Computed values

Compound; Symmetry; Functional; Remark; E_f [eV per atom]
MnIr5Al4; P4/mmm; DFT-LDA; doubtful: it includes the strain energy of another functional's geometry; -0.7
Mo3Hg; Pm-3n; r2SCAN+rVV10; -; 0.4
tetragonal Zr4FeIr3; I4/mmm, No. 139; SevenNet-0 (machine-learned potential); -; -0.7
Hf2ReRh; P4/mmm; r2SCAN meta-GGA; -; -0.8